| crystal | system | functional | remark | result |
|---|---|---|---|---|
| interstitial H in amorphous Sn-Zn oxide (Sn:Zn = 1:2) | Fermi level at the conduction band minimum, against ½H2 | HISS | a learned potential made the glass; not checked against measurements | root-mean-square deviation of the formation energy from its site average, charge +1 0.25 eV |
| O vacancy holding one H in amorphous In-La oxide (In:La = 5:1) | Fermi level at the conduction band minimum, against ½O2 and ½H2 | HISS | a learned potential made the glass; not checked against measurements; some of its traps are shallow in r2SCAN, and may ionise in a larger cell | root-mean-square deviation of the formation energy from its site average, charge -1 0.83 eV |